First-principles data

Q: What does r2SCAN give for a monolayer of SnSe isostructural with SnS (at -2% strain along the zigzag axis with the other axis held, in a form with the polar displacement turned along the zigzag axis, on the polar form's lattice) (remark: not checked against measurements)?
A: The energy measured from that of the polar phase is 143.90 meV per 4-atom cell.